Computed values

SiC (polytype 4H, P63mc) with 7.6×10²⁰ cm⁻³ of O impurities at 1.56% occupancy of the Si sublattice, periodic array of neutral dopants, site beside 4 C (hexagonal), at the undoped r2SCAN lattice, site symmetry m, no spin-orbit coupling by TASK on r²SCAN geometries (remark: not checked against measurements; another form is close in energy, and other methods may prefer it) → calculated mean energy of the majority-spin impurity band in the gap (above the valence band edge) 0.45 eV, calculated bottom of the majority-spin impurity band in the gap (above the valence band edge) 0.39 eV, calculated top of the majority-spin impurity band in the gap (above the valence band edge) 0.56 eV, filling of the majority-spin impurity band in the gap 100 %, share on O of the majority-spin impurity band in the gap 22 %, share on O's neighbors of the majority-spin impurity band in the gap 42 %
β-phase Si₃N₄(0001) at coverages of 6.0 NH₂ nm⁻² and 6.0 NH nm⁻², reaction NH2* + H2O2 → OOH* + NH3 (surface group's replacement), 1.50 nm² cell by RPBE//r²SCAN+rVV10 (remark: not checked against measurements) → adsorption energy before reaction (negative if bound) -0.23 eV, reaction energy (from the separated reactants to the separated products) -0.38 eV, reaction energy (from the separated reactants to the separated products, at the best site found) -0.55 eV, reaction energy (from the separated reactants to the adsorbed products, before desorption) -0.37 eV, desorption energy of the gaseous product -0.01 eV
o-HfO₂ (Pca2₁), V(O)-Zr(Hf) pair, charge +1, spin 1/2, on the O site with 3 Hf at a mean 2.10 Å, about C1 symmetry, nucleus: O with 3 Hf at 2.13 to 2.27 Å and 1 Zr at 2.16 Å, 2.16 Å from the atom with the most spin by DFT-HSE06 (remark: the electron may be partly the host's own) → isotropic ¹⁷O hyperfine coupling a -13.5 MHz, axial ¹⁷O hyperfine coupling b (A∥ = a + 2b) -2.12 MHz, quadrupole coupling eQVzz/h of ¹⁷O -1.21 MHz, field-gradient asymmetry η 0.70, net spin on the atom (in its Voronoi cell) 0.014 electrons, net s spin on the atom (in its PAW sphere) 0.002 electrons
N on Si's site near the interface of SiO2 on Si0.75Ge0.25(001) strained to Si, 2.4 Å into the Si0.75Ge0.25 from interface 1 by TASK (remark: one site in one model; shallow levels aren't counted; includes a wider rearrangement of the stack) → stable charge with the Fermi level at the VBM of Si0.75Ge0.25 0.00 e, stable charge with the Fermi level at the CBM of Si0.75Ge0.25 -1 e
amorphous oxide of In and Zn in the atomic ratio 1:2, O atom (of a hydroxyl; neighbours Zn at 2.04 Å (which has 4 O), In at 2.16 Å (6 O), Zn at 2.20 Å (5 O); H at 0.974 Å; 0.97 Å from the defect) at interstitial H (charge +1; as a hydroxyl; nearest metals Zn at 2.4 Å, Zn at 2.5 Å, Zn at 2.5 Å, In at 2.6 Å and Zn at 2.6 Å), 1 eV broadening, energy scale calibrated to ZnO's measured peak by LAK with a full core hole on r²SCAN geometries (remark: not checked against measurements; a learned potential made the glass) → peak cross-section of the O K-edge absorption (1st of 2 peaks) 1.82 Mb, peak cross-section of the O K-edge absorption (2nd of 2 peaks) 0.72 Mb
Si(100)-(2×1), with one OH and one H on each dimer, and every OH on the same side of the row, band of the Si-O stretch of O bonded to Hf and Si (mixed with the Hf-O stretch of O bonded to Hf and Si; one mode per cell) at the reacting site before the step O-H* + O-HfCl3* → (O)2HfCl2* + HCl (earlier: HfCl4 binds at O-H and loses Cl as HCl), 1.2 nm² cell by DFT-PBEsol (remark: not checked against measurements; rough, from few k-points) → infrared intensity (per cell, summed over both in-plane directions) 490 km/mol
cleavage of hydrogen from surface-bound CH₃CH₂CH₂CH₃, with CH₃CH₂CH₂CH₂ and H both staying adsorbed, on Ni₂Al₃(101̄1) terminated by aluminum by harmonic transition-state theory on rev-vdW-DF2 (remark: this method missed its lab check on barriers) → log10 of the forward rate constant in s⁻¹ (200 °C) 1.1, log10 of the forward rate constant in s⁻¹ (300 °C) 3.0, log10 of the forward rate constant in s⁻¹ (400 °C) 4.3, log10 of the backward rate constant in s⁻¹ (300 °C, per site at unit coverages) -0.4, log10 of the reaction probability per collision from the gas (300 °C) -9.0
Hf₀.₅Zr₀.₅O₂ (polar orthorhombic, No. 29) doped with Sc and W on 6.25% and 3.12% of the cation sites respectively, stress-free, one quasi-random Zr15Hf14Sc2WO64 cell, uniform polarization reversal with the polar and spacer layers swapping roles by r²SCAN+rVV10 (remark: not checked against measurements) → energy of the reversed state relative to the start, with the dopants left in place 1.5 meV per formula unit, spontaneous polarization (half the charge switched along c) 53.5 μC/cm²
hydroxylated bixbyite In2O3(111), with 3.4 bridging OH per nm², Cl atom (in AlCl2; bonded to Al) of the adsorbed product of the step O-H* + AlCl3 → O-AlCl2* + HCl, coverage 0.56 per nm² by r²SCAN+rVV10 (remark: the product may have lower forms) → bond length Cl-Al 2.10 Å, height above the adsorbate-free surface's top heavy atom 2.2 Å
Ti2CN (I41/amd), added Sb atom, an ordered alloy, having taken the site of one N, which it pushed off by DFT-r2SCAN → Bader charge of Sb -0.35 e, magnetic moment of Sb 0 μB, relaxation volume 28.5 Å³, shortest Sb-C distance 2.10 Å, shortest Sb-Ti distance 2.41 Å
In-Ga-Zn oxide (amorphous, 1:3:2 metal atomic ratio), O atom (bonded to 1 In and 2 Ga; 3.78 Å from the defect) at interstitial H (charge +1; as a hydroxyl; nearest metals Zn at 2.5 Å, Zn at 2.5 Å, In at 2.6 Å, In at 2.7 Å and In at 2.8 Å) by DFT-r2SCAN (remark: such values missed their lab check; a learned potential made the glass; the sign means little, as η is near 1) → quadrupole coupling C_Q of ¹⁷O 3.11 MHz, field-gradient asymmetry η 0.92
vacancy-compensated La-doped Pca2₁ HfO₂, La on 12.5% of cation sites and vacancies on 3.12% of O sites, clamped to the polar phase's (001) plane at -2% biaxial strain, in its own lowest orientation, one quasi-random Hf28La4O62 cell by r²SCAN+rVV10 → volume per cation site 34.23 Å³, mean in-plane stress (positive if tensile) -2.8 GPa
the reaction RuF5* + Zn* → RuF4* + ZnF* on Ru(0001) precovered with 15.7 Zn per nm², 1.02 nm² cell by harmonic transition-state theory on optB88-vdW//rev-vdW-DF2 (remark: the same calculation in rev-vdW-DF2 missed its lab check on clean surfaces' barriers; an adsorbed state may be short-lived; it may split as it lands; the barrier may be too low, as DFT didn't follow the whole path; no saddle, as the path falls straight to the products; may be too fast, as any rise to the separated fragments isn't counted) → log10 of the forward rate constant in s⁻¹ (200 °C, per site at unit coverages) 12.1, log10 of the forward rate constant in s⁻¹ (300 °C, per site at unit coverages) 12.1, log10 of the forward rate constant in s⁻¹ (400 °C, per site at unit coverages) 12.1
interstitial H near the interface of SiO2 on Si0.5Ge0.5(001) strained to Si, 0.6 Å into the amorphous SiO2 from interface 1, bonded to 1 Si at charge +1, bonded to 1 Si at charge -1 by DFT-HSE06 (remark: one site in one model; its rebonding leaves an atom further out short of a bond) → net spin moment (charge state -1) 0.00 μB, length of the H atom's shortest bond, to Si (charge state -1) 1.483 Å, intrinsic atomic orbital (IAO) charge of the H atom (charge state -1) -0.16 e
aqueous-phase B–O bond scission by H2O, assisted by NH₃, in the B(OH)F–OSi(OH)₃ cluster model of borosilicate glass, 3 further explicit waters, etchant at 1 mol/L, associative path by r²SCAN-D4/SMD//B3LYP-D4 (remark: this method missed its lab check; in ωB97M-V/SMD it lies below a neighboring minimum, so is no barrier from that side) → Gibbs energy of the second transition state relative to the separated reactants (H transfer, 25 °C) -16.2 kJ/mol
magnesium and hafnium co-doped Al₀.₆₇Sc₀.₃₃N, rocksalt phase, at 4.17% and 4.17% of the cation sites, respectively, stress-free, one quasi-random Al28Sc16Hf2Mg2N48 cell by HSE06 on r²SCAN+rVV10 geometries (remark: the same calculation in r2SCAN+rVV10 missed its lab check) → energy relative to the wurtzite phase 74.7 meV per formula unit